{"formula": "monoclinic zirconium(IV) oxide", "sg": "P2₁/c", "case": "Al-Cl pair (Al_Zr–Cl_O), O site (3 × Zr, 2.05–2.16 Å), q = 0", "xc": "r2SCAN meta-GGA", "remark": "such values missed their lab check", "O 1s XPS binding energy shift from the pristine host (initial-state approximation, one atom 3.6 Å away from the defect center) [eV]": 0.00, "O 1s XPS binding energy shift from the pristine host (initial-state approximation, one atom 3.8 Å away from the defect center) [eV]": -0.05, "O 1s XPS binding energy shift from the pristine host (initial-state approximation, one atom 3.9 Å away from the defect center) [eV]": 0.10, "O 1s XPS binding energy shift from the pristine host (initial-state approximation, one atom 4.0 Å away from the defect center) [eV]": 0.03, "O 1s XPS binding energy shift from the pristine host (initial-state approximation, one atom 5.1 Å away from the defect center) [eV]": 0.20, "O 1s XPS binding energy shift from the pristine host (initial-state approximation, one atom 5.3 Å away from the defect center) [eV]": 0.21}
{"formula": "ordered Hf₀.₅Zr₀.₅O₂", "sg": "Pc", "case": "F-Ta pair (F_O–Ta_Hf), polar orthorhombic phase, alternating Hf/Zr (001) layers, charge state -2, O site coordinated by 2 Hf (2.13–2.25 Å) and 2 Zr (2.13–2.26 Å)", "xc": "r2SCAN meta-GGA", "remark": "such values missed their lab check", "initial-state chemical shift of the oxygen 1s binding energy, referenced to the perfect lattice, for the atom with the higher value of 2 distinct kinds lying 3.2 Å from the centre of the defect [eV]": -0.22, "O 1s XPS binding energy shift from the pristine host (initial-state approximation, one atom 3.3 Å away from the defect center) [eV]": -0.02, "O 1s XPS binding energy shift from the pristine host (initial-state approximation, one atom 3.5 Å away from the defect center) [eV]": -0.18, "O 1s XPS binding energy shift from the pristine host (initial-state approximation, one atom 3.7 Å away from the defect center) [eV]": -0.27, "O 1s XPS binding energy shift from the pristine host (initial-state approximation, one atom 4.0 Å away from the defect center) [eV]": 0.07, "O 1s XPS binding energy shift from the pristine host (initial-state approximation, one atom 4.4 Å away from the defect center) [eV]": -0.38}